Calculated properties

When Ta(NH₃)Cl₃* → Ta(HCl)(NH₂)Cl₂* on the N-terminated ε-TaN(10-11) surface is calculated with r2SCAN+rVV10//rev-vdW-DF2 (remark: the same calculation in rev-vdW-DF2 missed its lab check), the activation barrier from the adsorbed reactant is 2.31 eV. We ran optB88-vdW//rev-vdW-DF2 on the reaction MoOBr3* → MoBr3* + O* on Mo(321) (remark: the same calculation in rev-vdW-DF2 missed its lab check; further bonds break past the saddle; the top lies below the separated reactants or products) and found that its activation barrier from the adsorbed reactant is 0.28 eV. When AlF* dissociation to Al* and F* on the Ir(111) surface is calculated with RPBE//rev-vdW-DF2, the activation barrier from the adsorbed reactant is 2.73 eV and the energy of the transition state relative to the gas-phase reactant is -0.28 eV. When the reaction Rh(C2H5)(CO)2* → Rh(CO)2* + C2H5* on Al/Rh-terminated RhAl(110) is calculated with RPBE//rev-vdW-DF2, the activation barrier from the adsorbed reactant is 0.65 eV. We ran r2SCAN+rVV10//rev-vdW-DF2 on the surface reaction Ru(CH₃C(CH₂)C(CH₂)CH₂)(ads) → Ru(ads) + CH₃C(CH₂)C(CH₂)CH₂(ads) on RuAl(100) (Al termination) (remark: the same calculation in rev-vdW-DF2 missed its lab check; DFT didn't follow the whole path) and found that its activation barrier from the adsorbed reactant is 1.46 eV. We ran RPBE//rev-vdW-DF2 on Ir(cyclo[CH₂CH₂CHCHCH₂CHCHCH])* → Ir* + cyclo[CH₂CH₂CHCHCH₂CHCHCH]* on Al/Ir-terminated IrAl(110) and found that its activation barrier from the adsorbed reactant is 2.89 eV. We ran rev-vdW-DF2 on CH₃NH₂* dissociation to CH₂NH₂* + H* at the (0001) surface of ruthenium (remark: this method missed its lab check) and found that its activation barrier from the adsorbed reactant is 0.70 eV and its energy of the transition state relative to the gas-phase reactant is -0.68 eV. We ran rev-vdW-DF2 on the reaction MoH(NH2)Cp2* → MoHCp2* + NH2* on Mo/N-terminated β-Mo2N(001) (remark: this method missed its lab check) and found that its activation barrier from the adsorbed reactant is 0.62 eV. We ran RPBE//rev-vdW-DF2 on the dissociation of adsorbed CH₃CH into adsorbed CH₃ and CH on the Si-terminated (112) surface of tetragonal WSi₂ (remark: the surface itself rearranges) and found that its activation barrier from the adsorbed reactant is 1.87 eV. We ran optB88-vdW//rev-vdW-DF2 on the reaction Cu(CF3C(O)CC(CF3)O)* → Cu* + CF3C(O)CC(CF3)O* on Cu(111) (remark: the same calculation in rev-vdW-DF2 missed its lab check) and found that its activation barrier from the adsorbed reactant is 0.16 eV. When the reaction Rh(cod)* → Rh(cyclo[CH2CH2CHCHCH2CHCHCH])* + H* on Rh(111) (cod: 1,5-cyclooctadiene) is calculated with r2SCAN+rVV10//rev-vdW-DF2 (remark: the same calculation in rev-vdW-DF2 missed its lab check; the slab's lower magnetic state isn't used), the activation barrier from the adsorbed reactant is 0.90 eV. When the reaction SiH2SiH2* → 2 SiH2* on Si-terminated C49-TiSi2(021) (axes a < c < b) is calculated with rev-vdW-DF2 (remark: this method missed its lab check; the saddle has no imaginary mode on a rigid slab; an earlier saddle may be higher), the activation barrier from the adsorbed reactant is 0.68 eV. We ran RPBE//rev-vdW-DF2 on the fragmentation Ti(C₆H₆)₂(a) → Ti(C₆H₆)(a) + C₆H₆(a) on (210)-oriented TiSi with silicon termination (axis convention b < c < a) (remark: DFT didn't follow the whole path) and found that its activation barrier from the adsorbed reactant is 1.05 eV and its energy of the transition state relative to the gas-phase reactant is 1.15 eV. We ran RPBE//rev-vdW-DF2 on Ti(NH₃)I₄* → Ti(NH₃)I₃* + I* on N/Ti-terminated TiN(100) and found that its activation barrier from the adsorbed reactant is 0.44 eV. We ran RPBE//rev-vdW-DF2 on the reaction CH3C(CH)CH3* → CH3C(CH)CH2* + H* on Si-terminated hexagonal MoSi2(10-11) (remark: the barrier may be too low, as DFT didn't follow the whole path) and found that its activation barrier from the adsorbed reactant is 1.11 eV. When the reaction AlH(CH3)2* → AlH(CH3)* + CH3* on Al/Ni-terminated NiAl(110) precovered with 8.5 CO per nm² (in-plane cell area 0.94 nm²) is calculated with RPBE//rev-vdW-DF2 (remark: the reactant is unbound in this method, so this means little), the activation barrier from the adsorbed reactant is 0.86 eV. We ran RPBE//rev-vdW-DF2 on the reaction CH3CHCHC* → CH3CCHC* + H* on Ni/Si-terminated NiSi(010) (axes b < a < c) and found that its activation barrier from the adsorbed reactant is 1.40 eV. When Ta(CH₃O)₃(a) → Ta(CH₃O)₂(a) + CH₃O(a) at the Al-terminated Al₃Ta(110) surface is calculated with RPBE//rev-vdW-DF2, the activation barrier from the adsorbed reactant is 0.64 eV. When the elementary step *Al(N(CH₃)₂)Cl → *Al(N(CH₃)₂) + *Cl on the Al termination of γ-TiAl(110) is calculated with r2SCAN+rVV10//rev-vdW-DF2 (remark: the same calculation in rev-vdW-DF2 missed its lab check; the slab's lower magnetic state isn't used), the activation barrier from the adsorbed reactant is 0.94 eV. We ran rev-vdW-DF2 on Mo(OH)Cl₄(a) → MoCl₄(a) + OH(a) at the Si-terminated Mo₃Si(110) surface (remark: this method missed its lab check) and found that its activation barrier from the adsorbed reactant is 0.26 eV. When the reaction CH2OH* → CH2* + OH* on Sc/Si-terminated ScSi(010) (axes c < a < b) is calculated with rev-vdW-DF2 (remark: this method missed its lab check), the activation barrier from the adsorbed reactant is 0.64 eV. When the reaction SiCl2I* → SiCl2* + I* on Ru/Si-terminated CsCl-type RuSi(110) is calculated with RPBE//rev-vdW-DF2 (remark: the saddle has no imaginary mode on a rigid slab), the activation barrier from the adsorbed reactant is 0.36 eV. When scission of CH₃CHCH* into CH₃CCH* and H* on the (100) face of the δ phase of Ni₂Si terminated by Ni (axes b < a < c) is calculated with r2SCAN+rVV10//rev-vdW-DF2 (remark: the same calculation in rev-vdW-DF2 missed its lab check), the activation barrier from the adsorbed reactant is 1.02 eV. We ran RPBE//rev-vdW-DF2 on SiN* dissociation to N* and Si* on the Al/Sc-terminated Al₃Sc(111) surface and found that its activation barrier from the adsorbed reactant is 0.84 eV. When C₂H₂* dissociation to CHC* + H* at the (110) surface of tungsten is calculated with r2SCAN+rVV10//rev-vdW-DF2 (remark: the same calculation in rev-vdW-DF2 missed its lab check), the activation barrier from the adsorbed reactant is 1.22 eV and the energy of the transition state relative to the gas-phase reactant is -3.80 eV.